DFT results

When a Sc_i^0 center in monoclinic Sc3GaAl4N8 [Cm, #8] (pure-element reservoirs, 32-atom supercell) is calculated with r2SCAN, the formation energy is 5.2 eV.
When a S_Ga^0 center in trigonal Mg2Ga2S5 [P-3m1, #164] (pure-element reservoirs, 36-atom supercell) is calculated with r2SCAN-L (remark: doubtful: it includes the strain energy of another functional's geometry), the formation energy is 3.8 eV.
When a V_As^0 center (site 2 of 2) in trigonal Al3PAsSb [P3m1, #156] (pure-element reservoirs, 48-atom supercell) is calculated with BEEF-vdW (remark: doubtful), the formation energy is 3.5 eV.
When a neutral Ta vacancy in TaNbSi2P2 [P4mm] (24-atom cell, from the pure elements) is calculated with SCAN (remark: doubtful: it includes the strain energy of another functional's geometry), the formation energy is 4.3 eV.
We ran HSE06 on a Bi_Se^0 center in tetragonal ScBiSe [P4/nmm, #129] (pure-element reservoirs, 24-atom supercell) (remark: doubtful: it includes the strain energy of another functional's geometry) and found that its formation energy is 1.9 eV.
We ran MACE-MPA-0 (machine-learned potential) on an Al_Nb^0 center (5-fold site) in monoclinic ScAlNb2O8 [Cm, #8] (pure-element reservoirs, 36-atom supercell) and found that its formation energy is 3.4 eV.
When a H_i^0 center in rhombohedral LuLaO2 [R-3m, #166] (pure-element reservoirs, 28-atom supercell) is calculated with HSE06 (remark: doubtful: it includes the strain energy of another functional's geometry), the formation energy is 0.1 eV.
We ran LDA on a Ga_Cr^0 center in tetragonal CrGa3 [P4_2/mnm, #136] (32-site supercell, μ_Ga at the Ga-rich limit) (remark: doubtful: it includes the strain energy of another functional's geometry) and found that its formation energy is 1.3 eV.
When an O_i^0 center in monoclinic Ba2TiSe4 [P2_1/m, #11] (pure-element reservoirs, 28-atom supercell) is calculated with r2SCAN, the formation energy is -1.2 eV.
When a Cd_In^0 center in monoclinic CuCd2InSe4 [Cm, #8] (pure-element reservoirs, 32-atom supercell) is calculated with r2SCAN+D3(BJ)-ATM, the formation energy is 0.4 eV.
We ran PBEsol on a neutral Ni vacancy (site 4 of 5) in PtNi5GeSi5 [Pm] (24-atom cell, from the pure elements) and found that its formation energy is 1.6 eV.
When a V_Bi^0 center in tetragonal Au2Ag2SnBi [I4mm, #107] (pure-element reservoirs, 30-atom supercell) is calculated with r2SCAN, the formation energy is 0.9 eV.
We ran optPBE-vdW on a Rh_i^0 center in tetragonal YRhPtSi2 [I-4m2, #119] (pure-element reservoirs, 25-atom supercell) (remark: doubtful: it includes the strain energy of another functional's geometry) and found that its formation energy is 2.2 eV.
When a Cu_i^0 center in monoclinic In3GaTe2Se2 [Pm, #6] (pure-element reservoirs, 32-atom supercell) is calculated with GAM (remark: doubtful: it includes the strain energy of another functional's geometry), the formation energy is 1.5 eV.
We ran r2SCAN on a V_Mg^0 center (12-fold site) in tetragonal Mg2ZrRh [P4mm, #99] (pure-element reservoirs, 32-atom supercell) and found that its formation energy is 1.5 eV.
When a neutral Sn-on-Pd antisite (site 3 of 4) in Pd9Sn2Bi [P4/mmm] (24-atom cell, from the pure elements) is calculated with HSE06 (remark: doubtful: it includes the strain energy of another functional's geometry), the formation energy is 1.9 eV.
When a V_Co^0 center in a sheet of CoPtSe4 (pure-element reservoirs, 36-atom supercell) is calculated with HSE06 (remark: doubtful: it includes the strain energy of another functional's geometry), the formation energy is 2.0 eV.
When a Ga_Sc^0 center in hexagonal ScAuGa [P6_3/mmc, #194] (pure-element reservoirs, 36-atom supercell) is calculated with PBEsol (remark: doubtful), the formation energy is 2.0 eV.
When a Lu_Ba^0 center (site 2 of 2) in monoclinic Ba2LuInSe5 [P2_1, #4] (pure-element reservoirs, 36-atom supercell) is calculated with HSE06, the formation energy is 2.1 eV.
We ran HSE06 on a neutral Au-on-Si antisite in YAu2Al4Si [P4/nmm] (32-atom cell, from the pure elements) (remark: doubtful: it includes the strain energy of another functional's geometry) and found that its formation energy is -0.2 eV.
We ran vdW-DF3-opt1 on a Zn_i^0 center in monoclinic Hf2Au8Zn [C2/m, #12] (pure-element reservoirs, 33-atom supercell) (remark: doubtful: it includes the strain energy of another functional's geometry) and found that its formation energy is 0.3 eV.
We ran r2SCAN+SOC on a V_Pd^0 center (next to 8 Pd and 4 Zr) in tetragonal LaZrPd6 [P4/mmm, #123] (pure-element reservoirs, 32-atom supercell) (remark: doubtful: it includes the strain energy of another functional's geometry) and found that its formation energy is 2.2 eV.
When a neutral Te vacancy (site 2 of 2) in BaPdTe [P-6m2] (36-atom cell, from the pure elements) is calculated with r2SCAN+SOC (remark: doubtful: it includes the strain energy of another functional's geometry), the formation energy is 4.3 eV.
When a neutral Si vacancy (site 4 of 7) in SiGe [P1] (28-atom cell, Ge-rich) is calculated with SevenNet-l3i5 (machine-learned potential), the formation energy is 1.9 eV.